Relaxed structures from a DFT study of the Ti adatom on Si/Ti-terminated C54 TiSi2(100)

They can include metastable forms and reference structures, such as a clean host or a free molecule. Learned potentials proposed many of the starting structures, and made any amorphous part.

A slab (Si128Ti65), relaxed in r2SCAN with the first 72 atoms held:
193
Lattice="5.2986 -17.7573 0 12.2616 11.8382 0 0 0 23" pbc="T T F"
Ti 5.403 -14.798 6.5
Si 9.397 -12.8 6.5
Si 7.54 -10.876 6.5
Ti 5.611 -8.879 6.5
Ti 11.534 -8.879 6.5
Si 3.682 -6.881 6.5
Si 9.605 -6.881 6.5
Si 15.527 -6.881 6.5
Si 1.825 -4.957 6.5
Si 7.747 -4.957 6.5
Si 13.67 -4.957 6.5
Ti 5.819 -2.96 6.5
Ti 11.742 -2.96 6.5
Si 3.89 -0.962 6.5
Si 9.813 -0.962 6.5
Si 15.736 -0.962 6.5
Si 2.033 0.962 6.5
Si 7.956 0.962 6.5
Si 13.878 0.962 6.5
Ti 6.027 2.96 6.5
Ti 11.95 2.96 6.5
Si 10.021 4.957 6.5
Si 8.164 6.881 6.5
Ti 12.158 8.879 6.5
Si 7.435 -13.836 7.695
Ti 5.507 -11.838 7.695
Si 3.578 -9.84 7.695
Si 9.501 -9.84 7.695
Si 7.643 -7.917 7.695
Si 13.566 -7.917 7.695
Ti 5.715 -5.919 7.695
Ti 11.637 -5.919 7.695
Si 3.786 -3.921 7.695
Si 9.709 -3.921 7.695
Si 15.631 -3.921 7.695
Si 1.929 -1.998 7.695
Si 7.851 -1.998 7.695
Si 13.774 -1.998 7.695
Ti 0 0 7.695
Ti 5.923 0 7.695
Ti 11.845 0 7.695
Si 3.994 1.998 7.695
Si 9.917 1.998 7.695
Si 8.06 3.921 7.695
Si 13.982 3.921 7.695
Ti 6.131 5.919 7.695
Ti 12.054 5.919 7.695
Si 10.125 7.917 7.695
Si 6.331 -15.759 8.889
Si 4.474 -13.836 8.889
Ti 8.468 -11.838 8.889
Si 6.539 -9.84 8.889
Si 12.462 -9.84 8.889
Si 4.682 -7.917 8.889
Si 10.605 -7.917 8.889
Ti 2.753 -5.919 8.889
Ti 8.676 -5.919 8.889
Ti 14.599 -5.919 8.889
Si 6.747 -3.921 8.889
Si 12.67 -3.921 8.889
Si 4.89 -1.998 8.889
Si 10.813 -1.998 8.889
Ti 2.961 0 8.889
Ti 8.884 0 8.889
Ti 14.807 0 8.889
Si 6.955 1.998 8.889
Si 12.878 1.998 8.889
Si 5.098 3.921 8.889
Si 11.021 3.921 8.889
Ti 9.092 5.919 8.889
Si 13.086 7.917 8.889
Si 11.229 9.84 8.889
Si 12.553 -6.887 10.049
Si 10.731 -4.98 10.047
Si 6.844 -1.015 10.049
Si 10.944 0.981 10.041
Si 6.427 -12.812 10.068
Si 4.589 -10.871 10.067
Si 10.509 -10.844 10.053
Ti 8.558 -8.872 10.074
Ti 14.49 -8.845 10.064
Si 6.626 -6.906 10.067
Si 4.799 -4.929 10.053
Si 16.65 -4.936 10.067
Ti 2.866 -2.954 10.087
Ti 8.786 -2.992 10.051
Ti 14.706 -2.954 10.066
Si 0.92 -0.977 10.064
Si 12.766 -0.99 10.062
Si 5.02 0.971 10.067
Ti 3.067 2.952 10.07
Ti 8.99 2.96 10.108
Ti 14.899 2.962 10.091
Si 7.035 4.942 10.061
Si 12.949 4.955 10.09
Si 11.139 6.914 10.073
Si 9.847 -0.946 11.226
Si 7.928 0.9 11.215
Ti 5.424 -14.795 11.331
Si 9.405 -12.794 11.257
Si 7.561 -10.882 11.293
Ti 5.598 -8.885 11.342
Ti 11.52 -8.855 11.322
Si 9.595 -6.88 11.286
Si 3.683 -6.822 11.289
Si 15.543 -6.844 11.288
Si 1.812 -4.974 11.282
Si 7.74 -4.991 11.283
Si 13.687 -4.984 11.274
Ti 5.812 -2.974 11.338
Ti 11.789 -2.999 11.273
Si 3.93 -0.926 11.289
Si 15.735 -0.942 11.279
Si 2.041 0.922 11.281
Si 13.804 0.928 11.319
Ti 6.091 2.925 11.334
Si 9.973 5.011 11.308
Si 8.143 6.913 11.263
Ti 12.174 8.9 11.345
Ti 11.903 2.975 11.377
Si 8.028 -2.128 12.344
Si 9.879 1.793 12.289
Si 7.527 -13.835 12.438
Ti 11.357 -11.72 12.44
Si 3.412 -9.855 12.391
Ti 11.651 -5.922 12.43
Si 9.724 -4.029 12.392
Si 15.585 -3.902 12.42
Si 3.945 2.035 12.401
Si 14.123 3.917 12.407
Si 10.02 8.051 12.4
Ti 5.521 -11.853 12.504
Si 9.438 -9.76 12.498
Si 7.604 -7.87 12.501
Si 13.552 -7.856 12.475
Ti 5.708 -5.903 12.477
Si 3.791 -3.959 12.518
Si 2.018 -1.994 12.451
Si 13.797 -1.993 12.493
Ti 5.993 0.003 12.544
Ti 0.029 0.01 12.553
Ti 11.811 -0.024 12.59
Si 7.867 4.157 12.581
Ti 11.986 5.979 12.552
Si 10.831 -2.181 13.478
Si 4.711 -1.928 13.647
Ti 8.88 -0.177 13.581
Si 5.149 4.013 13.643
Si 10.631 4.074 13.621
Ti 9.051 6.093 13.631
Si 6.513 -15.791 13.738
Si 4.394 -13.789 13.717
Ti 8.599 -11.861 13.693
Si 6.804 -9.977 13.668
Si 12.451 -9.84 13.727
Si 10.596 -7.858 13.741
Ti 2.643 -5.899 13.704
Ti 8.728 -5.922 13.675
Ti 14.628 -5.9 13.671
Si 12.75 -3.998 13.697
Ti 3.029 0.042 13.702
Ti 14.851 -0.009 13.704
Si 7.507 1.986 13.743
Si 13.197 7.918 13.718
Si 11.124 9.953 13.793
Si 6.818 -4.224 14.019
Si 4.616 -7.545 14.085
Si 4.609 -10.286 14.419
Si 6.912 -1.68 14.415
Si 12.832 4.203 14.383
Si 12.859 1.423 14.471
Si 5.154 1.566 14.47
Si 6.563 -13.142 14.606
Si 16.592 -4.504 14.6
Si 10.988 7.479 14.582
Si 1.091 -1.389 14.654
Ti 10.313 1.835 14.729
Ti 8.495 -8.666 14.814
Ti 14.346 -8.697 14.824
Ti 8.953 -3.059 14.809
Ti 14.675 -2.948 14.814
Ti 14.879 2.925 14.756
Ti 3.172 3.029 14.795
Si 10.337 -10.344 14.946
Si 12.46 -6.773 14.885
Si 10.858 -4.935 14.854
Ti 2.951 -3.069 14.857
Si 12.901 -1.155 14.886
Si 6.637 -6.683 14.965
Si 4.748 -5.056 14.954
Si 8.674 3.882 15.031
Ti 6.681 5.613 15.008
Si 10.649 -0.728 15.338

A slab (Si128Ti65), relaxed in r2SCAN with the first 72 atoms held:
193
Lattice="5.2986 -17.7573 0 12.2616 11.8382 0 0 0 23" pbc="T T F"
Ti 5.403 -14.798 6.5
Si 9.397 -12.8 6.5
Si 7.54 -10.876 6.5
Ti 5.611 -8.879 6.5
Ti 11.534 -8.879 6.5
Si 3.682 -6.881 6.5
Si 9.605 -6.881 6.5
Si 15.527 -6.881 6.5
Si 1.825 -4.957 6.5
Si 7.747 -4.957 6.5
Si 13.67 -4.957 6.5
Ti 5.819 -2.96 6.5
Ti 11.742 -2.96 6.5
Si 3.89 -0.962 6.5
Si 9.813 -0.962 6.5
Si 15.736 -0.962 6.5
Si 2.033 0.962 6.5
Si 7.956 0.962 6.5
Si 13.878 0.962 6.5
Ti 6.027 2.96 6.5
Ti 11.95 2.96 6.5
Si 10.021 4.957 6.5
Si 8.164 6.881 6.5
Ti 12.158 8.879 6.5
Si 7.435 -13.836 7.695
Ti 5.507 -11.838 7.695
Si 3.578 -9.84 7.695
Si 9.501 -9.84 7.695
Si 7.643 -7.917 7.695
Si 13.566 -7.917 7.695
Ti 5.715 -5.919 7.695
Ti 11.637 -5.919 7.695
Si 3.786 -3.921 7.695
Si 9.709 -3.921 7.695
Si 15.631 -3.921 7.695
Si 1.929 -1.998 7.695
Si 7.851 -1.998 7.695
Si 13.774 -1.998 7.695
Ti 0 0 7.695
Ti 5.923 0 7.695
Ti 11.845 0 7.695
Si 3.994 1.998 7.695
Si 9.917 1.998 7.695
Si 8.06 3.921 7.695
Si 13.982 3.921 7.695
Ti 6.131 5.919 7.695
Ti 12.054 5.919 7.695
Si 10.125 7.917 7.695
Si 6.331 -15.759 8.889
Si 4.474 -13.836 8.889
Ti 8.468 -11.838 8.889
Si 6.539 -9.84 8.889
Si 12.462 -9.84 8.889
Si 4.682 -7.917 8.889
Si 10.605 -7.917 8.889
Ti 2.753 -5.919 8.889
Ti 8.676 -5.919 8.889
Ti 14.599 -5.919 8.889
Si 6.747 -3.921 8.889
Si 12.67 -3.921 8.889
Si 4.89 -1.998 8.889
Si 10.813 -1.998 8.889
Ti 2.961 0 8.889
Ti 8.884 0 8.889
Ti 14.807 0 8.889
Si 6.955 1.998 8.889
Si 12.878 1.998 8.889
Si 5.098 3.921 8.889
Si 11.021 3.921 8.889
Ti 9.092 5.919 8.889
Si 13.086 7.917 8.889
Si 11.229 9.84 8.889
Si 5.011 0.949 10.047
Ti 3.052 2.948 10.044
Si 7.053 4.931 10.049
Si 6.418 -12.798 10.058
Si 4.591 -10.868 10.069
Si 10.52 -10.862 10.064
Ti 2.656 -8.885 10.081
Ti 8.582 -8.896 10.081
Ti 14.484 -8.876 10.068
Si 6.635 -6.896 10.081
Si 12.555 -6.888 10.061
Si 16.636 -4.954 10.062
Si 4.807 -4.929 10.065
Si 10.722 -4.931 10.052
Ti 2.853 -2.955 10.084
Ti 8.788 -2.959 10.084
Ti 14.704 -2.962 10.06
Si 0.917 -0.997 10.055
Si 6.842 -0.983 10.074
Si 12.768 -0.97 10.089
Si 10.929 0.984 10.077
Ti 8.992 2.958 10.08
Si 12.969 4.94 10.07
Si 11.137 6.898 10.074
Si 9.379 -12.766 11.207
Ti 5.401 -14.798 11.296
Si 7.573 -10.902 11.324
Ti 5.633 -8.894 11.344
Ti 11.527 -8.885 11.311
Si 3.714 -6.86 11.29
Si 9.618 -6.859 11.271
Si 15.492 -6.873 11.295
Si 1.817 -4.982 11.279
Si 7.764 -4.979 11.288
Si 13.683 -4.952 11.282
Ti 11.743 -2.962 11.331
Si 3.9 -0.951 11.288
Si 15.73 -0.966 11.295
Si 9.841 -0.928 11.312
Si 1.985 0.944 11.251
Si 7.934 0.936 11.289
Si 13.873 0.954 11.34
Ti 6.028 2.935 11.255
Ti 11.944 2.972 11.324
Si 10.026 4.98 11.257
Si 8.125 6.833 11.282
Ti 12.154 8.886 11.346
Ti 5.828 -2.96 11.351
Si 3.951 1.853 12.315
Si 7.439 -13.813 12.421
Ti 5.502 -11.83 12.443
Si 7.81 -7.981 12.411
Ti 11.64 -5.907 12.434
Si 3.722 -3.901 12.437
Si 7.954 -2.027 12.447
Si 14.156 3.848 12.405
Si 9.923 8 12.375
Ti 12.251 11.8 12.433
Si 3.599 -9.893 12.498
Si 9.542 -9.899 12.524
Si 13.539 -7.876 12.479
Si 9.727 -3.941 12.511
Si 15.642 -3.931 12.476
Si 1.917 -1.954 12.516
Si 13.815 -2.045 12.499
Si 9.867 2.021 12.451
Si 8.068 3.951 12.459
Ti 12.057 5.908 12.521
Ti 5.726 -5.913 12.556
Ti 5.931 0.004 12.596
Ti 11.839 0.05 12.583
Ti 6.122 5.846 12.553
Si 4.799 3.8 13.276
Ti 9.216 5.945 13.631
Si 13.293 7.841 13.637
Si 6.37 -15.934 13.677
Si 4.526 -13.817 13.739
Ti 8.538 -11.918 13.707
Si 4.513 -7.862 13.714
Si 10.563 -7.787 13.709
Ti 2.759 -5.925 13.687
Ti 8.649 -5.927 13.673
Ti 14.58 -5.908 13.657
Si 4.79 -1.987 13.733
Ti 3.035 -0.005 13.708
Ti 8.812 0.043 13.691
Ti 14.86 -0.049 13.681
Si 10.868 3.934 13.713
Si 12.49 -9.987 13.777
Si 6.871 -3.972 13.755
Si 12.715 -4.025 13.756
Si 10.733 -1.851 13.773
Si 6.923 2.075 13.766
Si 6.673 -10.101 13.901
Si 11.193 10.14 14.013
Si 13.077 4.298 14.45
Si 11.094 7.591 14.416
Si 6.739 -7.506 14.503
Si 6.989 -1.496 14.641
Si 4.656 -4.475 14.652
Si 10.689 1.465 14.72
Ti 8.126 -14.619 14.818
Ti 8.731 -8.998 14.823
Ti 14.366 -8.74 14.789
Si 16.693 -5.018 14.84
Ti 8.927 -3.107 14.846
Ti 14.778 -3.057 14.784
Si 12.889 -1.297 14.765
Si 12.964 1.174 14.841
Si 4.805 1.613 14.806
Ti 14.948 2.729 14.811
Ti 8.793 3.206 14.825
Si 6.336 -12.611 14.911
Si 4.664 -10.877 14.902
Si 12.452 -6.835 14.872
Si 10.81 -5.037 14.893
Ti 2.761 -2.82 14.86
Si 0.926 -0.793 14.947
Si 10.557 -10.98 14.993
Si 7.336 5.462 15.124
Ti 5.314 4.168 15.545

A slab (Si64Ti33), relaxed in r2SCAN with the first 36 atoms held:
97
Lattice="11.8455 0 0 0.4161 11.8382 0 0 0 23" pbc="T T F"
Si 2.033 0.962 6.5
Si 7.956 0.962 6.5
Ti 0.104 2.96 6.5
Ti 6.027 2.96 6.5
Si 4.098 4.957 6.5
Si 10.021 4.957 6.5
Si 2.241 6.881 6.5
Si 8.164 6.881 6.5
Ti 0.312 8.879 6.5
Ti 6.235 8.879 6.5
Si 4.306 10.876 6.5
Si 10.229 10.876 6.5
Ti 0 0 7.695
Ti 5.923 0 7.695
Si 3.994 1.998 7.695
Si 9.917 1.998 7.695
Si 2.137 3.921 7.695
Si 8.06 3.921 7.695
Ti 0.208 5.919 7.695
Ti 6.131 5.919 7.695
Si 4.202 7.917 7.695
Si 10.125 7.917 7.695
Si 2.345 9.84 7.695
Si 8.268 9.84 7.695
Ti 2.961 0 8.889
Ti 8.884 0 8.889
Si 1.033 1.998 8.889
Si 6.955 1.998 8.889
Si 5.098 3.921 8.889
Si 11.021 3.921 8.889
Ti 3.169 5.919 8.889
Ti 9.092 5.919 8.889
Si 1.241 7.917 8.889
Si 7.163 7.917 8.889
Si 5.306 9.84 8.889
Si 11.229 9.84 8.889
Si 10.925 0.978 10.048
Si 11.139 6.883 10.047
Si 1.335 10.847 10.035
Si 5.009 0.977 10.076
Ti 8.987 2.948 10.077
Ti 3.062 2.979 10.077
Si 7.046 4.934 10.096
Si 1.13 4.952 10.053
Si 5.219 6.897 10.084
Ti 3.283 8.883 10.074
Ti 9.198 8.859 10.066
Si 7.258 10.865 10.076
Si 2.006 0.922 11.247
Si 7.973 0.943 11.294
Ti 11.945 2.956 11.291
Si 4.105 4.976 11.326
Si 10.022 4.961 11.275
Si 2.243 6.874 11.268
Si 8.143 6.876 11.34
Ti 0.315 8.884 11.283
Ti 6.222 8.903 11.331
Si 4.3 10.896 11.285
Si 10.227 10.896 11.267
Ti 6.032 2.95 11.374
Si 3.811 2.033 12.355
Ti 0.223 5.907 12.444
Si 8.46 9.735 12.39
Ti 12.248 11.824 12.447
Si 9.947 1.974 12.497
Si 2.113 3.941 12.476
Si 8.092 3.902 12.507
Si 4.165 7.937 12.459
Si 10.153 7.857 12.465
Si 2.325 9.883 12.477
Ti 6.336 11.823 12.521
Ti 6.139 5.924 12.583
Si 1.267 7.883 13.61
Ti 2.984 0.037 13.663
Si 1.008 1.887 13.735
Si 7.195 1.9 13.679
Si 11.071 3.979 13.742
Ti 3.128 5.932 13.68
Ti 9.159 5.874 13.672
Si 5.108 9.887 13.742
Si 11.213 9.883 13.704
Ti 9.309 11.793 13.667
Si 5.015 4.207 14.067
Si 4.939 1.672 14.419
Si 7.355 10.166 14.411
Si 5.018 7.311 14.712
Ti 9.157 2.882 14.843
Ti 2.876 3.078 14.813
Si 7.246 4.649 14.84
Si 11.272 6.864 14.806
Si 7.297 7.14 14.789
Ti 9.303 8.681 14.788
Ti 3.098 8.97 14.83
Si 1.284 10.941 14.835
Si 10.938 0.84 14.939
Si 1.07 5.049 14.987
Ti 0.124 2.911 15.909

A slab (Si64Ti33), relaxed in r2SCAN with the first 36 atoms held:
97
Lattice="11.8455 0 0 0.4161 11.8382 0 0 0 23" pbc="T T F"
Si 2.033 0.962 6.5
Si 7.956 0.962 6.5
Ti 0.104 2.96 6.5
Ti 6.027 2.96 6.5
Si 4.098 4.957 6.5
Si 10.021 4.957 6.5
Si 2.241 6.881 6.5
Si 8.164 6.881 6.5
Ti 0.312 8.879 6.5
Ti 6.235 8.879 6.5
Si 4.306 10.876 6.5
Si 10.229 10.876 6.5
Ti 0 0 7.695
Ti 5.923 0 7.695
Si 3.994 1.998 7.695
Si 9.917 1.998 7.695
Si 2.137 3.921 7.695
Si 8.06 3.921 7.695
Ti 0.208 5.919 7.695
Ti 6.131 5.919 7.695
Si 4.202 7.917 7.695
Si 10.125 7.917 7.695
Si 2.345 9.84 7.695
Si 8.268 9.84 7.695
Ti 2.961 0 8.889
Ti 8.884 0 8.889
Si 1.033 1.998 8.889
Si 6.955 1.998 8.889
Si 5.098 3.921 8.889
Si 11.021 3.921 8.889
Ti 3.169 5.919 8.889
Ti 9.092 5.919 8.889
Si 1.241 7.917 8.889
Si 7.163 7.917 8.889
Si 5.306 9.84 8.889
Si 11.229 9.84 8.889
Si 5.011 0.967 10.037
Si 10.928 0.976 10.066
Ti 3.049 2.95 10.052
Ti 8.983 2.956 10.069
Si 1.108 4.963 10.058
Si 7.05 4.951 10.066
Si 5.23 6.903 10.069
Si 11.139 6.905 10.065
Ti 3.287 8.871 10.093
Ti 9.197 8.876 10.085
Si 1.337 10.842 10.06
Si 7.258 10.849 10.069
Si 1.969 0.942 11.246
Si 4.091 4.996 11.208
Si 7.937 0.933 11.284
Ti 6.025 2.929 11.264
Ti 11.942 2.961 11.308
Si 10.024 4.973 11.255
Si 8.178 6.845 11.313
Si 2.271 6.857 11.323
Ti 0.33 8.883 11.346
Ti 6.25 8.867 11.349
Si 4.346 10.893 11.288
Si 10.232 10.905 11.294
Si 3.94 1.86 12.329
Si 9.808 2.054 12.418
Si 8.077 3.939 12.45
Si 2.142 3.967 12.412
Ti 12.045 5.945 12.447
Si 2.493 9.798 12.423
Si 8.373 9.809 12.436
Ti 6.129 5.865 12.55
Si 4.237 7.866 12.536
Si 10.134 7.929 12.499
Ti 12.255 11.823 12.542
Ti 5.93 0.03 12.592
Si 4.814 3.81 13.281
Si 1.119 1.943 13.627
Ti 9.226 5.901 13.635
Ti 2.956 0.006 13.716
Ti 8.814 0.045 13.687
Si 11.072 3.941 13.745
Ti 3.235 5.849 13.71
Si 5.173 9.919 13.705
Si 6.924 2.08 13.818
Si 11.044 9.96 13.757
Si 1.373 7.69 13.879
Si 7.229 7.713 13.861
Si 1.441 10.292 14.528
Si 10.761 1.487 14.58
Si 7.351 10.306 14.591
Si 4.784 1.574 14.799
Ti 2.86 3.179 14.832
Ti 8.88 3.199 14.788
Si 1.02 5.169 14.926
Si 11.251 6.958 14.938
Ti 3.389 8.745 14.86
Ti 9.272 8.714 14.85
Si 5.259 6.761 15.022
Si 7.336 5.404 15.099
Ti 5.325 4.131 15.56

A slab (Si64Ti33), relaxed in r2SCAN with the first 36 atoms held:
97
Lattice="11.8455 0 0 0.4161 11.8382 0 0 0 23" pbc="T T F"
Si 2.033 0.962 6.5
Si 7.956 0.962 6.5
Ti 0.104 2.96 6.5
Ti 6.027 2.96 6.5
Si 4.098 4.957 6.5
Si 10.021 4.957 6.5
Si 2.241 6.881 6.5
Si 8.164 6.881 6.5
Ti 0.312 8.879 6.5
Ti 6.235 8.879 6.5
Si 4.306 10.876 6.5
Si 10.229 10.876 6.5
Ti 0 0 7.695
Ti 5.923 0 7.695
Si 3.994 1.998 7.695
Si 9.917 1.998 7.695
Si 2.137 3.921 7.695
Si 8.06 3.921 7.695
Ti 0.208 5.919 7.695
Ti 6.131 5.919 7.695
Si 4.202 7.917 7.695
Si 10.125 7.917 7.695
Si 2.345 9.84 7.695
Si 8.268 9.84 7.695
Ti 2.961 0 8.889
Ti 8.884 0 8.889
Si 1.033 1.998 8.889
Si 6.955 1.998 8.889
Si 5.098 3.921 8.889
Si 11.021 3.921 8.889
Ti 3.169 5.919 8.889
Ti 9.092 5.919 8.889
Si 1.241 7.917 8.889
Si 7.163 7.917 8.889
Si 5.306 9.84 8.889
Si 11.229 9.84 8.889
Si 5.027 0.956 10.047
Ti 3.07 2.966 10.021
Si 1.113 4.968 10.048
Si 5.204 6.922 10.042
Si 10.916 0.976 10.088
Ti 8.984 2.971 10.088
Si 7.05 4.935 10.065
Si 11.14 6.897 10.075
Ti 3.262 8.879 10.085
Ti 9.2 8.913 10.084
Si 1.322 10.816 10.058
Si 7.253 10.882 10.082
Si 1.977 0.899 11.146
Si 7.937 0.987 11.304
Ti 11.946 2.985 11.292
Si 4.163 4.97 11.263
Si 10.026 4.977 11.292
Si 2.249 6.878 11.3
Si 8.197 6.853 11.259
Ti 6.231 8.876 11.321
Si 4.284 10.895 11.304
Ti 6.013 2.975 11.363
Ti 0.318 8.87 11.366
Si 10.232 10.918 11.373
Si 3.881 1.878 12.208
Si 2.21 4.043 12.291
Ti 6.158 6.008 12.407
Si 9.952 7.998 12.395
Ti 5.906 0.031 12.483
Si 9.889 2.046 12.543
Si 4.201 7.912 12.525
Si 8.266 9.891 12.5
Ti 0.024 0.043 12.571
Si 8.05 3.954 12.552
Ti 0.227 5.9 12.554
Si 2.315 9.848 12.578
Si 1.384 2.064 13.294
Ti 2.925 0.012 13.659
Ti 8.7 0.101 13.729
Ti 3.17 5.875 13.697
Ti 9.267 5.916 13.677
Si 1.468 7.826 13.703
Si 5.177 9.956 13.695
Si 11.064 3.861 13.829
Si 7.275 7.707 13.835
Si 6.695 2.098 13.899
Si 5.289 4.359 13.985
Si 11.122 10.299 14.181
Si 11.119 7.597 14.439
Ti 3.73 2.548 14.575
Ti 8.908 3.004 14.809
Si 1.526 4.089 14.796
Ti 9.104 8.998 14.809
Si 10.684 0.995 14.907
Si 7.198 5.349 14.937
Si 5.224 6.866 14.87
Ti 3.328 8.873 14.856
Si 7.119 10.62 14.882
Si 1.426 10.845 15.033
Si 5.125 0.473 15.114
Ti 1.13 1.561 15.596

A slab (Si64Ti33), relaxed in r2SCAN with the first 36 atoms held:
97
Lattice="11.8455 0 0 0.4161 11.8382 0 0 0 23" pbc="T T F"
Si 2.033 0.962 6.5
Si 7.956 0.962 6.5
Ti 0.104 2.96 6.5
Ti 6.027 2.96 6.5
Si 4.098 4.957 6.5
Si 10.021 4.957 6.5
Si 2.241 6.881 6.5
Si 8.164 6.881 6.5
Ti 0.312 8.879 6.5
Ti 6.235 8.879 6.5
Si 4.306 10.876 6.5
Si 10.229 10.876 6.5
Ti 0 0 7.695
Ti 5.923 0 7.695
Si 3.994 1.998 7.695
Si 9.917 1.998 7.695
Si 2.137 3.921 7.695
Si 8.06 3.921 7.695
Ti 0.208 5.919 7.695
Ti 6.131 5.919 7.695
Si 4.202 7.917 7.695
Si 10.125 7.917 7.695
Si 2.345 9.84 7.695
Si 8.268 9.84 7.695
Ti 2.961 0 8.889
Ti 8.884 0 8.889
Si 1.033 1.998 8.889
Si 6.955 1.998 8.889
Si 5.098 3.921 8.889
Si 11.021 3.921 8.889
Ti 3.169 5.919 8.889
Ti 9.092 5.919 8.889
Si 1.241 7.917 8.889
Si 7.163 7.917 8.889
Si 5.306 9.84 8.889
Si 11.229 9.84 8.889
Si 10.946 0.986 10.049
Si 11.15 6.896 10.034
Si 5.011 0.979 10.066
Ti 3.075 2.954 10.074
Ti 8.994 2.962 10.077
Si 1.127 4.941 10.052
Si 7.043 4.922 10.055
Si 5.215 6.899 10.071
Ti 3.266 8.883 10.096
Ti 9.176 8.87 10.063
Si 1.33 10.87 10.07
Si 7.238 10.873 10.065
Si 10.193 10.944 11.177
Si 2.043 0.938 11.279
Si 7.983 0.957 11.306
Ti 0.112 2.973 11.305
Ti 6.028 2.96 11.349
Si 4.124 4.962 11.283
Si 10.058 4.981 11.274
Si 2.231 6.836 11.29
Si 8.104 6.859 11.251
Ti 0.317 8.866 11.319
Ti 6.228 8.882 11.339
Si 4.288 10.904 11.316
Si 10.092 7.743 12.319
Ti 5.936 0.013 12.445
Si 2.201 3.929 12.417
Si 8.209 3.893 12.392
Si 4.036 7.967 12.424
Si 3.999 1.965 12.494
Si 9.921 1.999 12.479
Ti 6.143 5.875 12.535
Si 2.374 9.862 12.539
Si 8.236 9.885 12.495
Ti 12.243 11.829 12.472
Ti 0.217 5.944 12.557
Si 10.793 9.787 13.232
Si 0.976 2.115 13.591
Si 7.393 7.811 13.649
Ti 2.948 0.006 13.682
Si 10.971 3.994 13.739
Ti 3.191 5.906 13.688
Ti 9.12 5.881 13.711
Ti 9.41 11.821 13.681
Si 4.905 3.941 13.755
Si 1.386 7.771 13.892
Si 7.065 1.683 13.969
Si 5.343 10.171 14.022
Si 7.137 4.318 14.485
Si 5.206 7.448 14.458
Si 1.264 4.547 14.669
Si 11.018 7.473 14.666
Ti 0.829 10.276 14.688
Ti 9.1 2.841 14.816
Ti 3.309 8.961 14.814
Si 5.04 0.866 14.888
Si 10.974 0.976 14.928
Ti 3.038 2.716 14.87
Ti 9.113 9.047 14.863
Si 7.329 11.059 14.951
Si 1.386 0.766 15.542

A slab (Si64Ti33), relaxed in r2SCAN with the first 36 atoms held:
97
Lattice="11.8455 0 0 0.4161 11.8382 0 0 0 23" pbc="T T F"
Si 2.033 0.962 6.5
Si 7.956 0.962 6.5
Ti 0.104 2.96 6.5
Ti 6.027 2.96 6.5
Si 4.098 4.957 6.5
Si 10.021 4.957 6.5
Si 2.241 6.881 6.5
Si 8.164 6.881 6.5
Ti 0.312 8.879 6.5
Ti 6.235 8.879 6.5
Si 4.306 10.876 6.5
Si 10.229 10.876 6.5
Ti 0 0 7.695
Ti 5.923 0 7.695
Si 3.994 1.998 7.695
Si 9.917 1.998 7.695
Si 2.137 3.921 7.695
Si 8.06 3.921 7.695
Ti 0.208 5.919 7.695
Ti 6.131 5.919 7.695
Si 4.202 7.917 7.695
Si 10.125 7.917 7.695
Si 2.345 9.84 7.695
Si 8.268 9.84 7.695
Ti 2.961 0 8.889
Ti 8.884 0 8.889
Si 1.033 1.998 8.889
Si 6.955 1.998 8.889
Si 5.098 3.921 8.889
Si 11.021 3.921 8.889
Ti 3.169 5.919 8.889
Ti 9.092 5.919 8.889
Si 1.241 7.917 8.889
Si 7.163 7.917 8.889
Si 5.306 9.84 8.889
Si 11.229 9.84 8.889
Si 1.12 4.952 10.037
Si 5.023 0.956 10.057
Si 10.926 0.969 10.067
Ti 3.082 2.969 10.052
Ti 8.993 2.963 10.069
Si 7.048 4.944 10.066
Si 5.21 6.915 10.06
Si 11.135 6.908 10.069
Ti 3.26 8.886 10.093
Ti 9.195 8.882 10.085
Si 1.317 10.854 10.07
Si 7.253 10.853 10.065
Si 2.039 0.923 11.208
Si 4.162 4.977 11.245
Si 7.953 0.947 11.255
Ti 0.105 2.99 11.264
Ti 6.034 2.958 11.308
Si 10.038 4.987 11.284
Si 2.201 6.864 11.287
Si 8.16 6.852 11.293
Ti 6.217 8.874 11.346
Ti 12.142 8.891 11.35
Si 4.276 10.901 11.323
Si 10.215 10.913 11.314
Si 2.191 4.059 12.328
Si 3.988 1.952 12.41
Si 8.167 3.865 12.42
Si 10.018 7.949 12.435
Si 4.055 7.959 12.422
Ti 6.347 11.813 12.448
Ti 0.003 0.053 12.549
Si 9.9 1.981 12.453
Ti 6.137 5.935 12.541
Si 8.258 9.829 12.498
Si 2.31 9.891 12.537
Ti 12.047 5.889 12.59
Si 1.315 2.109 13.283
Ti 8.748 0.02 13.637
Si 5.012 3.977 13.623
Ti 2.896 0.07 13.709
Si 6.901 1.983 13.744
Ti 3.175 5.913 13.716
Ti 9.163 5.875 13.686
Si 1.375 7.836 13.706
Si 11.052 3.84 13.819
Si 7.348 7.798 13.755
Si 11.162 10.05 13.867
Si 5.173 10.065 13.877
Si 5.105 7.465 14.528
Si 7.213 4.44 14.581
Si 11.042 7.453 14.589
Ti 3.274 2.738 14.831
Ti 9.091 2.727 14.789
Si 1.348 4.342 14.8
Ti 9.12 9.042 14.85
Si 5.112 0.747 14.928
Ti 3.158 9.013 14.861
Si 7.14 10.795 14.939
Si 1.289 10.999 15.024
Si 10.642 0.528 15.09
Ti 0.812 1.787 15.563
